DFT (r2SCAN) predicts that tetragonal AlGa3Ir4 (P4/mmm, #123) has a volume of 13.7 Å³/atom. hybrid DFT (HSE06) gives rhombohedral Sr6CdZrB6O18 (R-3, #148) a theoretical least direct gap of 5.99 eV and a theoretical band gap with spin-orbit coupling of 5.91 eV.